DFT results

tetragonal Ba3Sn2 [P4_32_12] | r2SCAN with spin–orbit coupling (remark: The undoped crystal's own electrons and holes change the coefficient by 10 μV/K or more up to 10¹⁹ per cm³ at 600 K and up to 10²⁰ at 900 K, and the second set's often at heavier doping and lower temperature too. Those values, of which some even have their sign reversed, hang on the gap, and on giving electrons and holes the same relaxation time. r2SCAN usually makes a gap too narrow. HSE06 gives these bands a gap of 0.71 eV) | undoped carriers of each sign (300 K): 1.2e+15 per cm³ | undoped carriers of each sign (600 K): 1.6e+18 per cm³ | undoped carriers of each sign (900 K): 2.2e+19 per cm³